Computed values

According to HSE06 hybrid DFT, a nearest-neighbor V_O–V_Zr pair in monoclinic zirconium(IV) oxide (remark: the host may rearrange around v_O–v_Zr(+1); the host may rearrange around v_O–v_Zr(0)) has a transition level above valence band (+1/0) of 1.55 eV and a transition level below conduction band (+1/0) of 3.66 eV. According to r2SCAN+rVV10, a dilute solid solution of copper in 3R-niobium(IV) selenide in R3m (remark: it replaces Nb; with a chemical potential of -2.66 eV for the replaced atom) has a heat of solution from its element of 1.31 eV. According to r2SCAN meta-GGA, the (100) facet of tilasite (CaMgAsO4F) (outermost layer O, subsurface O and CaMgAsF) has a surface energy of 0.6 J/m2. According to r2SCAN+rVV10 with HSE06 band edges, Cr_Sr in monoclinic ordered SrSe0.2S0.8 in C2/m (site 4i at 0.2 0 0.8, in the growth that favours it most) has a formation energy with Fermi level at valence band top (charge +3) of 0.40 eV, a formation energy with Fermi level at valence band top (charge +2) of 0.29 eV, a formation energy with Fermi level at valence band top (charge +1) of -0.19 eV, a formation energy with Fermi level at valence band top (charge 0) of 1.38 eV and a formation energy with Fermi level at valence band top (charge -1) of 3.97 eV. At the HSE06 hybrid DFT level, the (10-2) facet of monoclinic SbAs3Se6 in P21/m (outermost layer Se, subsurface Sb, from the bulk band edges) shows an electron affinity of 4.3 eV. At the HSE06 hybrid DFT level, V_O in orthorhombic Al2Ba2O5 in Imma (remark: further charges may be stable; The perfect crystal gains by a distortion that a defect or a carrier set off in another calculation, so it is probably unstable at 0 K, and these numbers are for the undistorted form; From another starting structure this defect rearranged the whole cell, so a lower form exists, its energies are upper limits, and its levels may be wrong) shows a transition level above valence band (+2/+1) of 1.83 eV, a transition level below conduction band (+2/+1) of 2.33 eV, a transition level above valence band (+1/0) of 2.20 eV and a transition level below conduction band (+1/0) of 1.96 eV. According to r2SCAN meta-GGA, a randomly mixed alloy of Sr2.2Ba0.8V2O8 in R-3m (remark: The cell didn't keep the structure that is given, since the atoms of one kind of site moved 0.18 Å together, so its values are those of a distorted form) has a mean lengths of the given structures bonds (Sr–O) of 2.74 Å and a mean lengths of the given structures bonds (Ba–O) of 2.82 Å. At the r2SCAN meta-GGA level, the (001) facet of monoclinic CdCu2GeSe2S2 in C2 (outermost layer a half layer of Cd, subsurface Se, from the bulk band edges) shows an electron affinity of 4.5 eV. At the r2SCAN meta-GGA level, the (010) facet of orthorhombic Sn2IrCa in Cmcm (outermost layer Ca, subsurface 2 Sn) shows an outer atoms move out from slab middle (Ca) of -0.20 Å. According to HSE06 hybrid DFT, Mn on Sc's site in Sc2S3 in Fddd (site 16g at 0.12 0.12 0.04) has a transition level above valence band (+1/0) of 0.39 eV, a transition level below conduction band (+1/0) of 1.61 eV, a transition level above valence band (0/-1) of 0.92 eV and a transition level below conduction band (0/-1) of 1.07 eV. According to r2SCAN meta-GGA, Ge migration by the interstitial mechanism in Si2N2O in Cmc21 (orthorhombic, charge 0) has a migration barrier (along [0 0 1]) of 0.88 eV and a upper bound on the migration barrier (within the (1 0 0) plane) of 3.77 eV. At the HSE06 hybrid DFT level, a nearest-neighbor S_P–Sn_In pair in zinc-blende indium monophosphide shows a transition level above valence band (+2/0) of 1.11 eV and a transition level below conduction band (+2/0) of 0.24 eV. According to r2SCAN meta-GGA, the (20-1) surface of Cu2Al2Se3S in C2 (ending in Se over Al, from the bulk band edges) has an ionization energy of 5.4 eV. According to r2SCAN+rVV10, the (210) facet of cubic BeCd3Se4 in P-43m (outermost layer a half layer of Cd, subsurface Se, from the bulk band edges) has an ionization energy of 6.1 eV. At the r2SCAN+rVV10 level, LuBr2Cl in C2/m shows a layer electron affinity of 2.98 eV, a layer thickness between outermost nuclei of 3.17 Å, a layer spacing in the crystal of 6.29 Å and a shortest contact between layers of 3.85 Å. At the r2SCAN with HSE06 band edges level, P_Al in orthorhombic AlCa3P3 in Pnma shows a unpaired electrons (charge +2) of 0.00, a unpaired electrons (charge +1) of 1, a unpaired electrons (charge 0) of 0.00, a unpaired electrons (charge -1) of 1 and a unpaired electrons (charge -2) of 0.00. According to r2SCAN+rVV10 with HSE06 band edges, V_Cl in monoclinic C7H6Cl2N4 in P21/c (site 4e at 0.21 0.54 0.84) has a unpaired electrons (charge +1) of 0.00, a unpaired electrons (charge 0) of 1 and a unpaired electrons (charge -1) of 0.00. According to DD-RSH-CAM, V_O in triclinic C9H8O4S in P-1 (site 2i at 0.24 0.61 0.89) has a transition level above valence band (0/-1) of 4.19 eV and a transition level below conduction band (0/-1) of 0.73 eV. At the HSE06 hybrid DFT level, interstitial F in ScF3 in Pm-3m shows a transition level above valence band (+1/0) of 0.90 eV, a transition level below conduction band (+1/0) of 7.90 eV, a transition level above valence band (0/-1) of 2.48 eV and a transition level below conduction band (0/-1) of 6.32 eV. According to r2SCAN with HSE06 band edges, interstitial H in wolframite-type MgWO4 in P2/c (remark: further charges may be stable) has a transition level above valence band (+1/0) of 3.79 eV and a transition level below conduction band (+1/0) of 1.06 eV. According to HSE06 hybrid DFT, H_i in monoclinic Hg2PBrCl in C2/m has a transition level above valence band (+1/-1) of 1.90 eV and a transition level below conduction band (+1/-1) of 0.23 eV. According to RPA+ on HSE06's orbitals, interstitial Ge (Ge_i) diffusion in wurtzite aluminium nitride (charge state +4) (remark: In r2SCAN a form with the displaced host atom further from the guest, or the host further rearranged, lies up to 0.5 eV below the lowest compact form; this method missed its lab check) has a migration barrier (within the (0 0 1) plane) of 2.63 eV. According to r2SCAN meta-GGA, a nearest-neighbor W_Hf–V_Hf pair in monoclinic ordered Hf0.5Zr0.5O2 in Pc (an ordered alloy) (remark: W_Hf–v_Hf(-5) may not be converged; W_Hf–v_Hf can rearrange into a lower defect; v_Hf can rearrange into a lower defect; a level of W_Hf–v_Hf may be missing) has a binding energy (positive if they attract) (W_Hf(-1) + v_Hf(-4) → W_Hf–v_Hf(-5)) of -0.32 eV. At the r2SCAN with HSE06 band edges level, Se vacancy in Mg6SeS5 in C2/m shows a unpaired electrons (charge +2) of 0.00, a unpaired electrons (charge +1) of 1 and a unpaired electrons (charge 0) of 0.00.